Calculated properties

When the (0001) face of shandite-type Co3InSnS2 (top layer a half layer of In, then S, from the bulk band edges) is calculated with r2SCAN, the ionization potential (IP) is 4.71 eV.
When the (10-10) face of hexagonal YInO3 in P63cm, No. 185 (top layer O, then YInO, O and YInO3, from the bulk band edges) is calculated with r2SCAN, the ionization potential (IP) is 5.60 eV.
We ran HSE06 on the (001) surface of Cu2MgGeTe4 in I-42m (ending in half a plane of Cu over 2 Te, from the bulk band edges) and found that its ionization potential (IP) is 5.03 eV.
We ran HSE06 on the (100) face of tetragonal BaTiO3 (top layer BaO, then TiO2, from the bulk band edges) and found that its ionization potential (IP) is 3.54 eV.
When the (001) surface of Ba2Cu2ThS5 in C2/m (ending in S over Th, from the bulk band edges) is calculated with r2SCAN, the ionization potential (IP) is 4.41 eV.
When the (100) face of NdHO in P4/nmm, No. 129 (top layer Nd2H2O2, then HO, from the bulk band edges) is calculated with r2SCAN (remark: 4f levels left out), the ionization potential (IP) is 4.10 eV.
We ran r2SCAN+rVV10 on the (110) face of PBr7 in Pnma, No. 62 (top layer a half layer of Br, then a half layer of Br, Br, Br, a half layer of Br, a half layer of Br and P, from the bulk band edges) and found that its ionization potential (IP) is 6.51 eV.
Experimentally, CsI (Pm-3m) has an ionisation energy of 6.4 eV (photoemission threshold). When the (100) face of CsCl-type CsI in Pm-3m, No. 221 (top layer a half layer of I, then Cs, from the bulk band edges) is calculated with HSE06, the ionization potential (IP) is 7.41 eV.
We ran r2SCAN on the (10-1) surface of Ni5O6 in C2/m (ending in Ni5O6 over Ni5O6, from the bulk band edges) and found that its ionization potential (IP) is 5.17 eV.
We ran HSE06 on the (110) face of Ag2MgSnS4 in I-4, No. 82 (top layer a half layer of AgMg, then S, from the bulk band edges) and found that its ionization potential (IP) is 6.98 eV.
When the (001) face of SrCu2O3 in Cmmm, No. 65 (top layer a half layer of Sr, then Cu2O3, from the bulk band edges) is calculated with HSE06, the ionization potential (IP) is 2.79 eV.
When the (001) surface of BaRh2Ge4S6 in Pbca (ending in GeS over Ge, from the bulk band edges) is calculated with r2SCAN, the ionization potential (IP) is 5.38 eV.